When CsKWSe4 (#11) is calculated with r2SCAN+rVV10, the average volume of cesium atoms by Bader partitioning is 37.8 Å^3, the average volume of potassium atoms by Bader partitioning is 21.7 Å^3, the average volume of tungsten atoms by Bader partitioning is 17.2 Å^3 and the average volume of selenium atoms by Bader partitioning is 39.4 Å^3.